Calculated properties

Task: estimate the PET-OMAD-S (machine-learned potential) result for Mg4SeTe3 [R3m].
Answer: ΔEf -0.91 eV/atom

Task: estimate the PET-MAD-S 1.6 (machine-learned potential) result for TaNb2CN2 [P-6m2, no. 187].
Answer: ΔEf -1.09 eV/atom

Q: What does GGA-PBE give for Pr2Ni17Si9 [Fmmm, no. 69]?
A: The ΔEf is -0.59 eV/atom.

Q: What does BLYP give for Rb2TaNbO6 [Pm] (remark: doubtful: it includes the strain energy of another functional's geometry)?
A: The ΔEf is -2.69 eV/atom.

Q: What does r2SCAN meta-GGA give for HfNbN2 [Imma]?
A: The ΔEf is -1.60 eV/atom.

Q: What does GGA-PBE give for GeCO4 [Cc, no. 9]?
A: The ΔEf is -1.21 eV/atom.

Task: estimate the SevenNet-l3i5 (machine-learned potential) result for Zr3CN2 [C2/m] (C2/m order with 44% unlike pairs).
Answer: ΔEf -1.48 eV/atom

Task: estimate the GGA-PBE result for NdLu2CrSe6 [P2_1/m, no. 11].
Answer: ΔEf -1.79 eV/atom